Simulation summary

| Compound | Space group | Theory | Elastic stiffness c11 [GPa] | Elastic stiffness c12 [GPa] | Elastic stiffness c13 [GPa] | Elastic stiffness c33 [GPa] | Elastic stiffness c44 [GPa] |
|---|---|---|---|---|---|---|---|
| Au-Bi compound Au$_{5}$Bi | No. 155 | PET-OMAD-S (machine-learned potential) | 128.2 | 128.1 | 123.9 | 166.4 | 15.43 |